compound  system  functional  remark  result
HF₂⁻ attack on the Si-Si bond of SiH₂(NH₂)-SiH₃ in water (cluster model of silicon-rich silicon nitride)  1 M etchant, 3 more waters treated explicitly, associative channel  DLPNO-CCSD(T)/CBS//B3LYP-D4 plus ωB97M-V/SMD solvation  this method missed its lab check  free energy of the pre-reaction complex with respect to the isolated reactants at 25 °C 35.6 kJ/mol; free energy of the Si–F bond-forming transition state TS1 relative to the isolated reactants at 25 °C 46.8 kJ/mol; free energy of intermediate 1 (adduct) at 25 °C with respect to the separated reactants -18.4 kJ/mol; Gibbs free energy of TS2 (Si–F bond formation) relative to the separated reactants at 25 °C 12.9 kJ/mol; free energy of intermediate 2 (an adduct) with respect to the isolated reactants at 25 °C -13.4 kJ/mol; G(TS3) − G(separated reactants), Si–Si breaks, 25 °C 16.6 kJ/mol
rupture of the Si–N linkage upon H₂PO₄⁻ attack on Si(NHSiH₃)₂(NH₂)–NHSiH₃ (a molecular model of silicon nitride) in aqueous media  1 M etchant, 3 more waters treated explicitly, associative channel  ωB97M-V/SMD//B3LYP-D4  this method missed its lab check  free energy of the pre-reaction complex with respect to the isolated reactants at 25 °C 20.1 kJ/mol; free energy of the Si–O bond-forming transition state TS1 relative to the isolated reactants at 25 °C 37.0 kJ/mol; free energy of intermediate 1 (adduct) at 25 °C with respect to the separated reactants -3.7 kJ/mol; free energy of the hydrogen-transfer transition state TS2 with respect to the isolated reactants at 25 °C 9.5 kJ/mol; free energy of intermediate 2 (an adduct) with respect to the isolated reactants at 25 °C 8.3 kJ/mol; free energy of the third transition state (Si-N bond breaking) with respect to the isolated reactants at 25 °C 15.7 kJ/mol
oxidation of the Si-Si bond of SiH(SiH₃)(OH)-SiH₃ (Si cluster model) by H₂O₂(aq) with F⁻(aq)  3 extra explicit H2O, preassociated etchant at 1 mol/L, multistep oxidation  PBE0-D3(BJ)/SMD//B3LYP-D4  this method missed its lab check  free energy of the pre-reaction complex with respect to the isolated reactants at 25 °C 2.6 kJ/mol; Gibbs free energy of the first transition state (Si-O bond formation and H transfer) relative to the separated reactants at 25 °C 63.4 kJ/mol; ΔG(separated reactants → intermediate adduct) at 25 °C 42.8 kJ/mol; second transition-state free energy at 25 °C for silicon–oxygen bond formation with hydrogen transfer and cleavage of the Si–Si and O–O bonds, referenced to infinitely separated reactants 59.8 kJ/mol; G_rel of the product complex (25 °C, reference: infinitely separated reactants) -487.0 kJ/mol
the aqueous cleavage of the Si-Si bond of Si(OH)3-SiF3 (a cluster model of silicon) by HF  3 further explicit waters, etchant at 1 mol/L, associative path  ωB97M-V/C-PCM//B3LYP-D4  this method missed its lab check  free energy of the pre-reaction complex with respect to the isolated reactants at 25 °C 18.8 kJ/mol; free energy of activation from the separated reactants to the first transition state at 25 °C (Si–F bond formation with 2 hydrogen transfers) 44.0 kJ/mol; free energy of intermediate 1 (adduct) at 25 °C with respect to the separated reactants 21.0 kJ/mol; free energy of the second transition state (Si–Si bond breaking) with respect to the isolated reactants at 25 °C 47.0 kJ/mol; G_rel of intermediate 2 after bond scission and attachment of a new group to the center (25 °C, reference: separated reactants) 13.2 kJ/mol; G_rel of the product complex (25 °C, reference: infinitely separated reactants) -127.2 kJ/mol
HCl-mediated Al–P bond scission in the AlP model cluster AlCl₂(H₂O)-PH₂ in water  route starting with metal binding of the new group, in 1 M pre-associated etchant with 3 extra explicit solvent waters  DLPNO-CCSD(T)/CBS//B3LYP-D4 plus ωB97M-V/SMD solvation  this method missed its lab check; includes the metal's uptake of water; the metal may hold too few waters  free energy of the pre-reaction complex with respect to the isolated reactants at 25 °C 2.2 kJ/mol; free energy of TS1 (H transfer) relative to isolated reactants at 25 °C 20.3 kJ/mol; relative free energy of intermediate 1 from the separated reactants, bond intact and no new group except water on the metal, 25 °C -98.4 kJ/mol; Gibbs free energy of TS2 (Al–Cl bond formation) relative to the separated reactants at 25 °C -46.9 kJ/mol; ΔG of the second intermediate vs. separated reactants (bond intact, new ligand other than H2O on the metal, 25 °C) -79.2 kJ/mol; free energy of the third transition state (Al-P bond breaking) with respect to the isolated reactants at 25 °C -77.1 kJ/mol
H₃O⁺-mediated Al–As bond hydrolysis in Al(OH)₂(H₂O)–AsH₂ (AlAs cluster model) in aqueous solution  reactants plus 3 explicit H2O, etchant conc. 1 M, hydrolysis route  PBE0-D3(BJ)/SMD//B3LYP-D4  this method missed its lab check; includes the metal's uptake of water; the metal may hold too few waters  free energy of the pre-reaction complex with respect to the isolated reactants at 25 °C -21.2 kJ/mol; transition-state Gibbs energy measured from the separated reactants, for breaking of the Al-As bond and transfer of H, 25 °C 35.4 kJ/mol; G_rel of the product complex (25 °C, reference: infinitely separated reactants) -67.2 kJ/mol
the aqueous cleavage of the Zr-O bond of Zr(OH)3-OZr(OH)3 (a cluster model of ZrO2) by OH⁻  1 further explicit water, etchant at 1 mol/L, hydrolysis  ωB97M-V/C-PCM//B3LYP-D4  this method missed its lab check; includes the metal's uptake of water; the metal may hold too few waters; with so few waters the separated reactants lie too high, so the etchant seems too reactive; forms with a further bridge, which can be much lower, were left out  free energy of the pre-reaction complex with respect to the isolated reactants at 25 °C -149.9 kJ/mol; transition-state Gibbs energy with respect to the separated reactants (Zr–O scission, 25 °C) -83.5 kJ/mol; G_rel of the product complex (25 °C, reference: infinitely separated reactants) -77.5 kJ/mol
Si–H bond-breaking reaction of the model silicon cluster SiH(SiH₃)(OH)-H with HF₂⁻ in water  1 M etchant, 3 more waters treated explicitly, associative channel  DLPNO-CCSD(T)/CBS//B3LYP-D4 plus ωB97M-V/SMD solvation  this method missed its lab check  free energy of the pre-reaction complex with respect to the isolated reactants at 25 °C 21.8 kJ/mol; free energy of the Si–F bond-forming transition state TS1 relative to the isolated reactants at 25 °C 61.3 kJ/mol; ΔG(separated reactants → intermediate adduct) at 25 °C 33.4 kJ/mol; ΔG_TS2 (Si-H breaking + H transfer, T = 25 °C, relative to the free reactants) 58.8 kJ/mol; G_rel of the product complex (25 °C, reference: infinitely separated reactants) -81.5 kJ/mol
Si-Ge bond oxidation of the SiGe model cluster Si(OH)₃-GeH₃ by aqueous peroxyacetic acid/HF  3 extra explicit H2O, preassociated etchant at 1 mol/L, multistep oxidation  ωB97M-V/C-PCM//B3LYP-D4  this method missed its lab check  free energy of the pre-reaction complex with respect to the isolated reactants at 25 °C 20.1 kJ/mol; Gibbs free energy of the first transition state (Si-O bond formation and H transfer) relative to the separated reactants at 25 °C 75.8 kJ/mol; ΔG(separated reactants → intermediate adduct) at 25 °C 70.7 kJ/mol; relative free energy ΔG of transition state 2 (Ge–O formation with rupture of Si–Ge and O–O) at 25 °C with the separated reactants taken as zero 89.2 kJ/mol; G_rel of the product complex (25 °C, reference: infinitely separated reactants) -472.5 kJ/mol
Si-Si bond rupture of SiH(OH)-Si under attack by HF₂⁻ (with NH₄⁺) in aqueous solution, on an edge of a ten-atom cage of silicon with H caps, as on a (100) face (cluster model)  3 more waters included explicitly, 1 mol dm⁻³ etchant with its components already associated, proceeds associatively  PBE0-D3(BJ)/SMD//B3LYP-D4  this method missed its lab check  free energy of the pre-reaction complex with respect to the isolated reactants at 25 °C 14.9 kJ/mol; free energy of activation from the separated reactants to the first transition state at 25 °C (Si–F bond formation with 2 hydrogen transfers) 56.5 kJ/mol; free energy of intermediate 1 (adduct) at 25 °C with respect to the separated reactants 39.3 kJ/mol; free energy of the second transition state (Si–Si bond breaking) with respect to the isolated reactants at 25 °C 66.6 kJ/mol; G_rel of intermediate 2 after bond scission and attachment of a new group to the center (25 °C, reference: separated reactants) 51.5 kJ/mol; free energy of the third transition state (2 hydrogen transfers) relative to the isolated reactants at 25 °C 52.8 kJ/mol
aqueous oxidation of the Si-As bond of SiH2(OH)-AsH2 (a cluster model of arsenic-doped silicon) by H2O2 with HF  3 extra explicit H2O, preassociated etchant at 1 mol/L, multistep oxidation  ωB97M-V/SMD//B3LYP-D4  this method missed its lab check  free energy of the pre-reaction complex with respect to the isolated reactants at 25 °C 19.1 kJ/mol; ΔG(separated reactants → intermediate adduct) at 25 °C 82.7 kJ/mol; free energy of the second TS referenced to infinitely separated reactants (As–O forms, Si–As breaks, O–O breaks, 2 H transfers) at 25 °C 86.1 kJ/mol; G_rel of the product complex (25 °C, reference: infinitely separated reactants) -380.8 kJ/mol
HCl-mediated Al–N bond scission in the AlN model cluster Al(OH)₂(H₂O)-NH₂ in water  route starting with metal binding of the new group, in 1 M pre-associated etchant with 3 extra explicit solvent waters  DLPNO-CCSD(T)/CBS//B3LYP-D4 plus ωB97M-V/SMD solvation  this method missed its lab check; includes the metal's uptake of water; the metal may hold too few waters  free energy of the pre-reaction complex with respect to the isolated reactants at 25 °C -25.8 kJ/mol; Gibbs free energy of the first transition state (Al-Cl bond formation and H transfer) relative to the separated reactants at 25 °C 6.1 kJ/mol; ΔG(INT) relative to isolated reactants (bond unbroken, new metal-bound group other than H₂O, T = 25 °C) -19.2 kJ/mol; free energy of the second transition state (Al–N bond breaking) relative to the isolated reactants at 25 °C 18.2 kJ/mol; G_rel of the product complex (25 °C, reference: infinitely separated reactants) -34.9 kJ/mol
Si–Ge bond cleavage in Si(GeH₃)(SiH₃)(OH)-GeH₃ (a cluster model of SiGe) by F⁻ in aqueous solution  1 M etchant, 3 more waters treated explicitly, associative channel  r2SCAN-D4/SMD//B3LYP-D4  this method missed its lab check  free energy of the pre-reaction complex with respect to the isolated reactants at 25 °C 15.2 kJ/mol; free energy of intermediate 1 (adduct) at 25 °C with respect to the separated reactants 28.5 kJ/mol; G_rel of intermediate 2 after bond scission and attachment of a new group to the center (25 °C, reference: separated reactants) 34.8 kJ/mol; G_rel of the 3rd TS (H transfer, T = 25 °C, zero at separated reactants) 29.3 kJ/mol; G_rel of the product complex (25 °C, reference: infinitely separated reactants) -39.5 kJ/mol
Si-Si bond rupture of Si(OH)F-Si under attack by OH⁻ (with N(CH₃)₄⁺) in aqueous solution, on an edge of a ten-atom cage of silicon with H caps, as on a (100) face (cluster model)  3 more waters included explicitly, 1 mol dm⁻³ etchant with its components already associated, proceeds associatively  ωB97M-V/SMD//B3LYP-D4  this method missed its lab check  free energy of the pre-reaction complex with respect to the isolated reactants at 25 °C -35.6 kJ/mol; free energy of activation from the separated reactants to the first transition state at 25 °C (Si–O bond formation with 2 hydrogen transfers) 20.2 kJ/mol; free energy of intermediate 1 (adduct) at 25 °C with respect to the separated reactants -35.1 kJ/mol; free energy of the second transition state (Si–Si bond breaking) with respect to the isolated reactants at 25 °C -34.0 kJ/mol; G_rel of intermediate 2 after bond scission and attachment of a new group to the center (25 °C, reference: separated reactants) -56.6 kJ/mol; G_rel of the 3rd TS (H transfer, T = 25 °C, zero at separated reactants) -41.0 kJ/mol
the aqueous cleavage of the Si-N bond of Si(OH)3-NHSiH3 (a cluster model of silicon nitride) by HF  no further explicit waters, etchant at 1 mol/L, associative path  PBE0-D3(BJ)/SMD//B3LYP-D4  this method missed its lab check  free energy of the pre-reaction complex with respect to the isolated reactants at 25 °C 2.2 kJ/mol; Gibbs free energy of the first transition state (Si-F bond formation and H transfer) relative to the separated reactants at 25 °C 50.6 kJ/mol; ΔG(separated reactants → intermediate adduct) at 25 °C -37.5 kJ/mol; free energy of the second transition state (Si–N bond breaking) relative to the isolated reactants at 25 °C -25.5 kJ/mol; G_rel of the product complex (25 °C, reference: infinitely separated reactants) -60.5 kJ/mol
the aqueous cleavage of the Si-O bond of Si(OH)2F-OSi(OH)3 (a cluster model of SiO2) by acid hydrolysis with H3O⁺  4 further explicit waters, etchant at 1 mol/L, associative path  LC-ωPBE-D3(BJ)/SMD//B3LYP-D4  this method missed its lab check; probably too high, as the hydronium must stay beside the bond  free energy of the pre-reaction complex with respect to the isolated reactants at 25 °C 16.1 kJ/mol; free energy of the Si–O bond-forming transition state TS1 relative to the isolated reactants at 25 °C 49.8 kJ/mol; free energy of intermediate 2 (an adduct) with respect to the isolated reactants at 25 °C 56.8 kJ/mol; G_rel of the 3rd TS (H transfer, T = 25 °C, zero at separated reactants) 66.2 kJ/mol; ΔG(INT3, adduct) vs. separated reactants at 25 °C 65.1 kJ/mol; G(TS4) − G(separated reactants) for Si-O cleavage at 25 °C 67.7 kJ/mol
the aqueous cleavage of the Si-O bond of Si(OSiH3)2(SiH3)-OSiH3 (a cluster model of silicon's native oxide) by H3PO4  3 further explicit waters, etchant at 1 mol/L, associative path  ωB97M-V/C-PCM//B3LYP-D4  this method missed its lab check  free energy of the pre-reaction complex with respect to the isolated reactants at 25 °C 37.4 kJ/mol; free energy of the Si–O bond-forming transition state TS1 relative to the isolated reactants at 25 °C 84.4 kJ/mol; ΔG(separated reactants → intermediate adduct) at 25 °C 80.5 kJ/mol; G_rel of the product complex (25 °C, reference: infinitely separated reactants) 45.6 kJ/mol
Ge-O bond breaking by aqueous H₂O₂ in the GeF₃-OSi(OH)₃ cluster model of Ge silicate without splitting the etchant's O-O bond  1 M etchant, 3 more waters treated explicitly, associative channel  ωB97M-V/SMD//B3LYP-D4  this method missed its lab check  free energy of the pre-reaction complex with respect to the isolated reactants at 25 °C 18.5 kJ/mol; free energy of intermediate 1 (adduct) at 25 °C with respect to the separated reactants -22.6 kJ/mol; Gibbs free energy of TS2 (Ge–O bond formation) relative to the separated reactants at 25 °C -10.1 kJ/mol; free energy of intermediate 2 (an adduct) with respect to the isolated reactants at 25 °C -33.5 kJ/mol; free energy of the third transition state (2 hydrogen transfers) relative to the isolated reactants at 25 °C -10.9 kJ/mol; ΔG(INT3, adduct) vs. separated reactants at 25 °C -22.3 kJ/mol
HF-mediated Nb–O bond scission in the Nb₂O₅ model cluster NbO(OH)₂-ONbO(OH)₂ in water  3 extra explicit H2O, [etchant] = 1 M, incoming ligand coordinates to the metal first  ωB97M-V/C-PCM//B3LYP-D4  this method missed its lab check; includes the metal's uptake of water; the metal may hold too few waters; forms with a further bridge, which can be much lower, were left out  free energy of the pre-reaction complex with respect to the isolated reactants at 25 °C -47.2 kJ/mol; Gibbs free energy of the first transition state (Nb-F bond formation and H transfer) relative to the separated reactants at 25 °C -37.5 kJ/mol; ΔG(INT) relative to isolated reactants (bond unbroken, new metal-bound group other than H₂O, T = 25 °C) -96.3 kJ/mol; free energy of the second transition state (Nb–O bond breaking) relative to the isolated reactants at 25 °C -53.7 kJ/mol; G_rel of the product complex (25 °C, reference: infinitely separated reactants) -62.0 kJ/mol
aqueous cleavage of the Si-C bond of Si(OH)2F-CH2SiH3 (a cluster model of SiC or SiCO) by HF with H3O⁺  3 more waters included explicitly, 1 mol dm⁻³ etchant with its components already associated, proceeds associatively  LC-ωPBE-D3(BJ)/SMD//B3LYP-D4  this method missed its lab check  free energy of the pre-reaction complex with respect to the isolated reactants at 25 °C 29.0 kJ/mol; Gibbs free energy of the first transition state (Si-F bond formation and H transfer) relative to the separated reactants at 25 °C 61.1 kJ/mol; ΔG(separated reactants → intermediate adduct) at 25 °C 42.7 kJ/mol; free energy of the second transition state (Si–C bond breaking and hydrogen transfer) relative to the isolated reactants at 25 °C 154.7 kJ/mol; G_rel of the product complex (25 °C, reference: infinitely separated reactants) -58.1 kJ/mol
the aqueous cleavage of the Si-O bond of Si(OH)2F-OSiH3 (a cluster model of SiO2) by HF2⁻  2 further explicit waters, etchant at 1 mol/L, associative path  r2SCAN-D4/SMD//B3LYP-D4  this method missed its lab check  free energy of the pre-reaction complex with respect to the isolated reactants at 25 °C -2.5 kJ/mol; free energy of the Si–F bond-forming transition state TS1 relative to the isolated reactants at 25 °C 18.6 kJ/mol; free energy of intermediate 1 (adduct) at 25 °C with respect to the separated reactants 5.9 kJ/mol; free energy of intermediate 2 (an adduct) with respect to the isolated reactants at 25 °C 19.8 kJ/mol; G_rel of the product complex (25 °C, reference: infinitely separated reactants) -8.3 kJ/mol
aqueous cleavage of the Si-H bond of Si-H at a corner of a ten-atom cage cut from silicon and capped with H, as on a (111) face (a cluster model of silicon) by water (helped by NH3)  1 M etchant, 3 more waters treated explicitly, associative channel  r2SCAN-D4/SMD//B3LYP-D4  this method missed its lab check  free energy of the pre-reaction complex with respect to the isolated reactants at 25 °C 29.7 kJ/mol; Gibbs free energy of the first transition state (Si-O bond formation and H transfer) relative to the separated reactants at 25 °C 77.9 kJ/mol; free energy of intermediate 1 (adduct) at 25 °C with respect to the separated reactants 65.7 kJ/mol; free energy of the second transition state (Si–H bond breaking) relative to the isolated reactants at 25 °C 104.7 kJ/mol; G_rel of intermediate 2 after bond scission and attachment of a new group to the center (25 °C, reference: separated reactants) 80.7 kJ/mol; G_rel of the product complex (25 °C, reference: infinitely separated reactants) -30.8 kJ/mol
the aqueous cleavage of the Si-O bond of SiH(SiH3)2-OH (a cluster model of silicon) by water (helped by H3PO4)  3 further explicit waters, etchant at 1 mol/L, associative path  PBE0-D3(BJ)/SMD//B3LYP-D4  this method missed its lab check  free energy of the pre-reaction complex with respect to the isolated reactants at 25 °C 5.1 kJ/mol; Gibbs free energy of the first transition state (Si-O bond formation and H transfer) relative to the separated reactants at 25 °C 63.2 kJ/mol; ΔG(separated reactants → intermediate adduct) at 25 °C 60.7 kJ/mol; G_rel of the product complex (25 °C, reference: infinitely separated reactants) 14.2 kJ/mol
Ge–H bond scission by OH⁻(aq) in the SiGe model cluster Ge(GeH₃)(SiH₃)₂–H  explicit solvation by 3 extra waters, 1 molar etchant, direct channel, not via an adduct  r2SCAN-D4/SMD//B3LYP-D4  this method missed its lab check  free energy of the pre-reaction complex with respect to the isolated reactants at 25 °C 32.2 kJ/mol; ΔG‡ vs. separated reactants (Ge–O formation, Ge–H cleavage, H transfer, 25 °C) 121.1 kJ/mol; G_rel of the product complex (25 °C, reference: infinitely separated reactants) 18.9 kJ/mol